According to HSE, PtTiSSe3 (P3m1) (in the SnPtSSe3 lattice) has a computed energy band gap of 0.00 eV. At the WC level, KSbV2O8 (R-3) shows a computed E_g (direct) of 2.538 eV. According to GFN1-xTB (tight binding), AlGa2In3As6 (P3m1) has a V/N of 25.0 Å^3/atom. According to PBE+U, CoZnO2 (Cm) (-2.25% biaxial strain in the (001) plane) has a net magnetic moment μ of 0.00 μB per atom. According to MACE-MPA-0 (machine-learned potential), TiSi (Cmmm) (-1% biaxial strain in the (010) plane) has a min. optical phonon freq. at Γ (imag. as negative) of 138.8 cm-1. At the PET-MAD-S 1.6 (machine-learned potential) level, PtRhMo6 (P4/mmm) (remark: without LO-TO splitting) shows a maximum zone-center phonon frequency (no LO-TO splitting) of 214 cm-1. At the r²SCAN level, AlNb4C3 (P63/mmc) shows a V/N of 13.0 Å^3/atom. According to GFN1-xTB (tight binding), SiGe (Amm2) has a V/N of 23.1 Å^3/atom.